PbLi10Si2O10 in No. 12
functional: DFT-r2SCAN
density: 3.61 g/cm³
energy above competing phases: 1 meV/atom
cohesive energy: 4.81 eV/atom

Sn2CdMgP4 in No. 17
functional: DFT-r2SCAN
density: 4.09 g/cm³
energy above competing phases: 0 meV/atom
cohesive energy: 3.15 eV/atom

Rh2HgBi3 in Fmm2
functional: DFT-PBE
density: 12.67 g/cm³
energy above competing phases: 74 meV/atom
cohesive energy: 3.27 eV/atom
states at Fermi level: 0.52 per eV per atom

BaRh2Ge2 in I4/mmm
functional: DFT-PBE
density: 7.51 g/cm³
energy above competing phases: -155 meV/atom
cohesive energy: 4.91 eV/atom
states at Fermi level: 0.25 per eV per atom

L12 AlCu3
functional: DFT-r2SCAN
density: 7.48 g/cm³
energy above competing phases: 11 meV/atom
cohesive energy: 4.01 eV/atom
states at Fermi level: 0.28 per eV per atom

MoNb2In3S6 in No. 189
functional: rev-vdW-DF2
density: 5.48 g/cm³
states at Fermi level: 0.26 per eV per atom

Sn3TlRb2F9 in No. 38
functional: DFT-PBEsol
density: 4.59 g/cm³

ZnMo2Ti4Ge in No. 123
functional: DFT-r2SCAN
density: 7.02 g/cm³
energy above competing phases: 75 meV/atom
cohesive energy: 4.72 eV/atom
states at Fermi level: 0.52 per eV per atom

ZrNa2TeO6 in No. 14
functional: DFT-r2SCAN
density: 5.04 g/cm³
energy above competing phases: -33 meV/atom
cohesive energy: 4.96 eV/atom

InPb3LiSe5 in No. 8
functional: r²SCAN+rVV10
density: 7.20 g/cm³
energy above competing phases: 52 meV/atom
cohesive energy: 3.47 eV/atom

Sb2Te2Se in No. 8
functional: rev-vdW-DF2
density: 6.15 g/cm³
energy above competing phases: 38 meV/atom

Sc2NH in No. 156
functional: DFT-r2SCAN
density: 3.59 g/cm³
cohesive energy: 5.12 eV/atom
states at Fermi level: 0.422 per eV per atom

Ba3I5Cl in No. 44
functional: r²SCAN+rVV10
density: 4.48 g/cm³
cohesive energy: 3.88 eV/atom

IrKTe2 in No. 164
functional: DFT-r2SCAN
density: 7.15 g/cm³
energy above competing phases: 17 meV/atom
cohesive energy: 3.78 eV/atom

PtTiSi in No. 62
functional: DFT-r2SCAN
density: 10.17 g/cm³
energy above competing phases: -128 meV/atom
cohesive energy: 6.07 eV/atom
states at Fermi level: 0.14 per eV per atom

PtNa2P in No. 63
functional: r²SCAN+rVV10
density: 5.71 g/cm³
cohesive energy: 3.55 eV/atom
states at Fermi level: 0.594 per eV per atom

NdBr3 in R-3
functional: r²SCAN+rVV10
density: 4.26 g/cm³
expt.: NdBr3 (orthorhombic, Cmcm): density = 5.3 g/cm³ (298 K)

AuSb8 in No. 164
functional: DFT-r2SCAN
density: 7.46 g/cm³
energy above competing phases: 50 meV/atom
cohesive energy: 2.61 eV/atom
states at Fermi level: 0.31 per eV per atom

Au3MgLi2 in No. 164
functional: DFT-r2SCAN
density: 11.01 g/cm³
energy above competing phases: 3 meV/atom
cohesive energy: 3.08 eV/atom
states at Fermi level: 0.24 per eV per atom

YHf3S6 in C2/m
functional: DFT-r2SCAN
density: 6.30 g/cm³
energy above competing phases: 7 meV/atom
cohesive energy: 6.02 eV/atom
states at Fermi level: 0.41 per eV per atom

Zr3HfSb2 in No. 115
functional: DFT-r2SCAN
density: 8.57 g/cm³
cohesive energy: 5.44 eV/atom
states at Fermi level: 0.593 per eV per atom

BiAgCa in No. 186
functional: DFT-r2SCAN
density: 7.43 g/cm³
energy above competing phases: -26 meV/atom
cohesive energy: 3.06 eV/atom

SbNF8 in P1
functional: r²SCAN+D4
density: 3.34 g/cm³

IrRhP in No. 62
functional: DFT-r2SCAN
density: 13.30 g/cm³
energy above competing phases: 172 meV/atom
cohesive energy: 5.81 eV/atom
states at Fermi level: 0.71 per eV per atom